crystal	space group	system	functional	result
monoclinic sodium silver chloride (Na3Ag2Cl5)	C2/m	(1 0 0)-oriented surface, 11.5 Å film	DFT (PBE)	calculated band-gap energy 2.35 eV
tetragonal thorium silicate	I41/amd	(1 1 0)-oriented surface, 12.6 Å film	DFT-LDA	ionization potential 7.33 eV
hexagonal Ti-Nb compound Ti5Nb	P6/mmm	Ti_Nb^{×} defect, 36-atom cell, Ti-rich	DFT (PBE)	ΔEf 0.03 eV
CdPbSeTe	P3m1	(11-20) surface, 11.6 Å film	DFT (PBEsol)	surface formation energy 0.18 J/m2
SnSi3	P3m1	neutral Si-on-Sn antisite, 36-atom cell	HSE06 hybrid DFT	calculated largest gap near EF 0.812 eV; calculated gap between the highest occupied and lowest unoccupied levels 0.812 eV
tetragonal Ru-Cu-Al compound RuCuAl2	P4/mmm	(1 1 0)-oriented surface, 4.3 Å film	DFT-LDA	work function Φ 4.97 eV
hexagonal niobium molybdenum nitride (NbMoN2)	P-6m2	(11-20)-oriented surface, 4.4 Å film	DFT (PBEsol)	⟨dNN⟩ 2.015 Å; geometric slab thickness excluding atomic radii 2.883 Å; shortest interatomic distance d_min 1.992 Å
Ni2In3	-	(0001) film, about 11 Å thick, with Al for the outermost In	DFT (PBEsol)	work function Φ 4.42 eV